{"compound": "tetragonal Ag2RbCsS2", "space_group": "No. 99", "method": "HSE06", "calculated band-gap energy [eV]": 1.70}
{"compound": "hexagonal GaSc3C", "space_group": "No. 194", "method": "SOGGA", "calculated band-gap energy [eV]": 0.00}